Calculated properties

When the reaction Si-H + NH3 → Si-NH2 + H2 of one molecule with one Si-H bond in hydrogenated amorphous silicon carbonitride (SiCN:H) with 39% H (modelled as Si36N22C28H54) (at one 1.49 Å bond picked for a low product, with the attacked Si bonded to 1 H, 2 N and 1 C, and the leaving H to 1 Si, in the product) is calculated with r2SCAN+rVV10 (remark: the glass is a bond-switching model), the Si–N distance (attacked atom to the molecule's N) is 1.72 angstrom.
We ran r2SCAN+rVV10 on the reaction Si-OH + NH3 → Si-NH2 + H2O of one molecule with one Si-OH bond in OH-containing amorphous SiO2 (OH/Si molar ratio 1/6, cell composition Si36O75H6) (at one 1.62 Å bond picked for a low product, with the attacked Si bonded to 4 O, and the leaving O to 1 H and 1 Si at an angle of 114° to the bond, in the product) (remark: the glass is a bond-switching model) and found that its Si–N distance (attacked atom to the molecule's N) is 1.72 angstrom.
When the reaction Si-H + NH3 → Si-NH2 + H2 of one molecule with one Si-H bond in hydrogenated amorphous silicon carbonitride (a-SiCN:H, 21 at.% H, Si46N32C26H28 cell) (at one 1.49 Å bond picked as typical, with the attacked Si bonded to 1 H, 1 N and 2 C, and the leaving H to 1 Si, in the product) is calculated with r2SCAN+rVV10 (remark: the glass is a bond-switching model; other bonds change too), the Si–N distance (attacked atom to the molecule's N) is 1.81 angstrom.
We ran r2SCAN+rVV10 on the reaction Si-CH3 + NH3 → Si-NH2 + CH4 of one molecule with one Si-CH3 bond in amorphous organosilicate dielectric (SiCOH) containing one -CH3 group per silicon atom (simulated as Si22C22O33H66) (after the molecule has cleaved one typical 1.84 Å bond between the attacked Si center with 3 O and 1 C ligands and a leaving C connected to 3 H and 1 Si at 109, 111 and 113 degrees to that bond) (remark: the glass is a bond-switching model) and found that its Si–N distance (attacked atom to the molecule's N) is 1.70 angstrom.
We ran r2SCAN+rVV10 on the reaction Si-CH3 + NH3 → Si-NH2 + CH4 of one molecule with one Si-CH3 bond in amorphous organosilicate dielectric (SiCOH) averaging 0.33 methyl groups per silicon atom (simulated as Si30C10O55H30) (after the molecule has cleaved one typical 1.83 Å bond between the attacked Si center with 3 O and 1 C ligands and a leaving C connected to 3 H and 1 Si at 108, 112 and 113 degrees to that bond) (remark: the glass is a bond-switching model) and found that its Si–N distance (attacked atom to the molecule's N) is 1.69 angstrom.